DFT results

r²SCAN+U run on Bi3Cu2Sb3O14 (space group C2/m) finished: average volume of bismuth atoms by Bader partitioning = 17.1 Å3, average volume of copper atoms by Bader partitioning = 10.0 Å3, average volume of antimony atoms by Bader partitioning = 8.9 Å3, average volume of oxygen atoms by Bader partitioning = 13.0 Å3
DFT-r2SCAN run on NiP (space group Pbca) finished: average volume of nickel atoms by Bader partitioning = 10.3 Å3, average volume of phosphorus atoms by Bader partitioning = 14.7 Å3
DFT-r2SCAN run on BaMoN3 (space group C2/m, no. 12) finished: average volume of barium atoms by Bader partitioning = 25.8 Å3, average volume of molybdenum atoms by Bader partitioning = 11.6 Å3, average volume of nitrogen atoms by Bader partitioning = 15.5 Å3
DFT-r2SCAN run on MnIrPd6 (space group Fm-3m, no. 225) finished: average volume of manganese atoms by Bader partitioning = 10.7 Å3, average volume of iridium atoms by Bader partitioning = 16.7 Å3, average volume of palladium atoms by Bader partitioning = 15.1 Å3
r²SCAN+U+rVV10 run on Cs2LiMnCl6 (space group C2/m, no. 12) finished: average volume of cesium atoms by Bader partitioning = 36.1 Å3, average volume of lithium atoms by Bader partitioning = 3.4 Å3, average volume of manganese atoms by Bader partitioning = 9.4 Å3, average volume of chlorine atoms by Bader partitioning = 30.0 Å3
DFT-r2SCAN run on Y6GaP2Se3 (space group C2/m) finished: average volume of yttrium atoms by Bader partitioning = 15.9 Å3, average volume of gallium atoms by Bader partitioning = 33.5 Å3, average volume of phosphorus atoms by Bader partitioning = 31.1 Å3, average volume of selenium atoms by Bader partitioning = 32.4 Å3
r²SCAN+U run on CuIn2F8 (space group C2/m, no. 12) finished: average volume of copper atoms by Bader partitioning = 9.0 Å3, average volume of indium atoms by Bader partitioning = 10.8 Å3, average volume of fluorine atoms by Bader partitioning = 13.5 Å3
DFT-r2SCAN run on ZrAgAu2 (space group Pmmn, no. 59) finished: average volume of zirconium atoms by Bader partitioning = 13.4 Å3, average volume of silver atoms by Bader partitioning = 16.9 Å3, average volume of gold atoms by Bader partitioning = 21.4 Å3